We ran SOGGA on the (100) surface of HfNiGe2 [P4/nmm] (3.8 Å film) (remark: doubtful) and found that its density of states within about 0.2 eV of the Fermi energy is 0.837 states/eV per atom.
When Rh₂ZnIn₅(001) [P4₂/m, No. 84] (7.1 Å thin film) is calculated with HSE03, the density of states within about 0.2 eV of the Fermi energy is 0.414 states/eV per atom.
We ran DFT-LDA on CoNi₂Cu(100) [I4/mmm, No. 139] (7.0 Å thin film) and found that its density of states within about 0.2 eV of the Fermi energy is 1.409 states/eV per atom, its degree of spin polarisation around EF is -69.85 % and its maximum local spin moment is 1.740 μ_B.
We ran DFT-LDA on the (100) surface of Ni3CuAl2 [Cmmm] (5.2 Å film) and found that its density of states within about 0.2 eV of the Fermi energy is 0.723 states/eV per atom.
When the (001) surface of MgPd2 [Pnma] (4.1 Å film) is calculated with r²SCAN+SOC (remark: doubtful), the density of states within about 0.2 eV of the Fermi energy is 0.558 states/eV per atom.
We ran r²SCAN+SOC on CaMgIn [P4/nmm, No. 129] (remark: doubtful) and found that its density of states within about 0.2 eV of the Fermi energy is 0.394 states/eV per atom.
When a (110) film of Ca3Ga4Si2 (about 8 Å thick (on the ordered crystal's own axes), with Sr for the outermost Ca) is calculated with vdW-DF-C09, the density of states within about 0.2 eV of the Fermi energy is 0.527 states/eV per atom.
When Pt₃Ni(110) [Pmmm, No. 47] (8.8 Å thin film) is calculated with DFT (PBEsol), the density of states within about 0.2 eV of the Fermi energy is 1.774 states/eV per atom, the degree of spin polarisation around EF is -28.87 % and the maximum local spin moment is 0.802 μ_B.
We ran r²SCAN+SOC on Nb₅Te(010) [Cmmm, No. 65] (6.9 Å thin film) and found that its density of states within about 0.2 eV of the Fermi energy is 1.055 states/eV per atom.
When Cu₂InSn(001) [Pmmn, No. 59] (14.2 Å thin film) is calculated with DFT-LDA, the density of states within about 0.2 eV of the Fermi energy is 0.384 states/eV per atom.
When FeNb₂S₆ [C2/m, No. 12] is calculated with DFT (PBEsol), the density of states within about 0.2 eV of the Fermi energy is 0.306 states/eV per atom, the degree of spin polarisation around EF is -49.60 % and the maximum local spin moment is 2.385 μ_B.
We ran DFT (PBEsol) on Zr2WSi2 [P4/mbm] and found that its density of states within about 0.2 eV of the Fermi energy is 0.324 states/eV per atom, its Hill-averaged shear modulus GH is 122.1 GPa, its polycrystalline Young's modulus (Hill) is 299.9 GPa, its elastic stiffness coefficient c11 is 352.8 GPa, its elastic stiffness coefficient c12 is 116.1 GPa and its elastic stiffness coefficient c13 is 117.2 GPa.
When the (100) surface of RuB2 [Pmmn] (5.7 Å film) is calculated with GAM, the density of states within about 0.2 eV of the Fermi energy is 0.363 states/eV per atom.
We ran HISS+SOC on BaIrGe(100) [P4/nmm, No. 129] (4.2 Å thin film) (remark: doubtful) and found that its density of states within about 0.2 eV of the Fermi energy is 0.840 states/eV per atom.
When AgBiSTe(100) [P4/nmm, No. 129] (7.0 Å thin film) is calculated with r²SCAN+SOC, the density of states within about 0.2 eV of the Fermi energy is 0.164 states/eV per atom.
When Ti₄NbGe₃(101) [I4/mcm, No. 140] (6.8 Å thin film) is calculated with hybrid DFT (HSE06), the density of states within about 0.2 eV of the Fermi energy is 0.535 states/eV per atom.
When LaPtAuSi₂(100) [P4/nmm, No. 129] (12.9 Å thin film) is calculated with AM05, the density of states within about 0.2 eV of the Fermi energy is 0.484 states/eV per atom.
When Pd₃AsSe [C2/m, No. 12] is calculated with DFT (r2SCAN), the density of states within about 0.2 eV of the Fermi energy is 0.556 states/eV per atom.
When ErOs₂Si₂(100) [I4/mmm, No. 139] (4.1 Å thin film) is calculated with DFT (PBEsol) (remark: doubtful), the density of states within about 0.2 eV of the Fermi energy is 2.123 states/eV per atom.
When Ca₅Zn₄Ga(101) [P4/mmm, No. 123] (3.5 Å thin film) is calculated with hybrid DFT (HSE06) (remark: doubtful), the density of states within about 0.2 eV of the Fermi energy is 0.696 states/eV per atom.
When the (10-10) surface of Ti3AgTe6 [R-3] (7.6 Å film) is calculated with hybrid DFT (HSE06), the density of states within about 0.2 eV of the Fermi energy is 0.401 states/eV per atom.
When NbAu₂ [Cmcm, No. 63] is calculated with DFT (PBEsol), the density of states within about 0.2 eV of the Fermi energy is 0.568 states/eV per atom, the Hill-averaged shear modulus GH is 65.15 GPa, the polycrystalline Young's modulus (Hill) is 176.2 GPa, the Poisson's ratio (Voigt–Reuss–Hill average) is 0.353, the longitudinal sound velocity vl (polycrystalline) is 4.240 km/s and the transverse wave speed cT in a polycrystalline solid is 2.023 km/s.
We ran optB88-vdW on YRu₂GeSi(100) [I4mm, No. 107] (6.2 Å thin film) and found that its density of states within about 0.2 eV of the Fermi energy is 0.691 states/eV per atom.
We ran hybrid DFT (HSE06) on YPt₃As(100) [I4mm, No. 107] (4.0 Å thin film) (remark: doubtful) and found that its density of states within about 0.2 eV of the Fermi energy is 0.508 states/eV per atom.
When the (100) surface of V7Ge [I4/mmm] (8.4 Å film) is calculated with vdW-DF2, the density of states within about 0.2 eV of the Fermi energy is 1.337 states/eV per atom.
When Fe₄CoSi [P4/mmm, No. 123] is calculated with DFT (PBEsol), the density of states within about 0.2 eV of the Fermi energy is 0.633 states/eV per atom, the degree of spin polarisation around EF is 16.85 %, the Hill-averaged shear modulus GH is 114.2 GPa, the polycrystalline Young's modulus (Hill) is 294.5 GPa, the elastic stiffness coefficient c11 is 328.3 GPa and the elastic stiffness coefficient c12 is 175.0 GPa.
When Mg₂Pd(100) [I4/mcm, No. 140] (6.3 Å thin film) is calculated with mBEEF, the density of states within about 0.2 eV of the Fermi energy is 0.424 states/eV per atom.
We ran MS0 on IrRh₂Pt(112̄0) [R3̄m, No. 166] (6.8 Å thin film) and found that its density of states within about 0.2 eV of the Fermi energy is 1.423 states/eV per atom.
We ran EV93 on the (110) surface of Y2ZnIn [P4/mmm] (5.1 Å film) (remark: doubtful) and found that its density of states within about 0.2 eV of the Fermi energy is 1.255 states/eV per atom.
When the (001) surface of TiPdP [Pnma] (14.6 Å film) is calculated with MS-B86bl, the density of states within about 0.2 eV of the Fermi energy is 0.796 states/eV per atom.
When Sc₂HfIn₃(101) [P4/mmm, No. 123] (6.1 Å thin film) is calculated with r²SCAN+D3(BJ)-ATM, the density of states within about 0.2 eV of the Fermi energy is 0.846 states/eV per atom.
We ran DFT (PBEsol) on the (001) surface of PdAuBi4 [P21/c] (10.2 Å film) and found that its density of states within about 0.2 eV of the Fermi energy is 0.476 states/eV per atom.